dicopper tin trisulfide (Cu$_{2}$SnS$_{3}$) [Imm2] was studied in r2SCAN+rVV10, where its magnetic moment equals 0.00 μB per atom.
Within r2SCAN+U, MnPt$_{3}$O$_{6}$ [Cmmm] is found to have a magnetic moment of 0.00 μB per atom.
Within r2SCAN, GdIr$_{4}$Sn [F$\bar{4}$3m] is found to have a magnetic moment of 1.05 μB per atom.
Within r2SCAN+rVV10, Ba$_{2}$ThS$_{6}$ [I4$_{1}$/amd] is found to have a magnetic moment of 0.00 μB per atom.
YPoCl [Cmcm] was studied in r2SCAN+rVV10, where its magnetic moment equals 0.00 μB per atom.
Within r2SCAN, Y$_{2}$Co$_{12}$Ni$_{5}$ [C2/m] is found to have a magnetic moment of 1.21 μB per atom.
EuY2Pt2 [R-3] was studied in r2SCAN, where its magnetic moment equals 1.49 μB per atom.
CsAgMnF$_{6}$ [F$\bar{4}$3m] was studied in r2SCAN+U, where its magnetic moment equals 0.00 μB per atom.
Within r2SCAN, ordered Cd$_{0.25}$Zn$_{0.75}$S [Pmn2$_{1}$] is found to have a magnetic moment of 0.00 μB per atom.
Within r2SCAN, Li$_{2}$SiAs$_{2}$ [Cc] is found to have a magnetic moment of 0.00 μB per atom.
Eu$_{2}$H$_{3}$Cl [P$\bar{3}$m1] was studied in r2SCAN (remark: the magnetic order is undecided), where its magnetic moment equals 2.33 μB per atom.
Within r2SCAN+rVV10, Rb$_{2}$LiScCl$_{6}$ [Fm$\bar{3}$m] is found to have a magnetic moment of 0.00 μB per atom.